DFT results

With r2SCAN+rVV10, we obtain for NaN₃ (P6₃/mmc) a volume of 13.8 Å³/atom.